Calculated properties

GaInSb2 [P4/mmm] by r²SCAN -> length of lattice vector a 4.188 angstrom, c 5.955 angstrom, crystal density 6.807 g/cm3, average distance from each atom to its closest neighbor 2.961 angstrom, shortest Sb–neighbor distance in the first coordination shell 2.961 angstrom, largest Sb–ligand distance in the first coordination shell 2.977 angstrom
Hf4BN3 [Pm-3m] by r²SCAN -> length of lattice vector a 4.581 angstrom, crystal density 13.24 g/cm3, average distance from each atom to its closest neighbor 2.291 angstrom